Simulation summary

Ta2WSi6 (space group C222) by PET-OMat-S (machine-learned potential) → K0 195 GPa
In5P4As (space group Cm) by GFN1-xTB (tight binding) → K0 64 GPa
Ca3Ag3PBi2 (space group P-6) by LDA → K0 67 GPa
ScCd4 (space group I4/m) by MACE-MPA-0 (machine-learned potential) → K0 49 GPa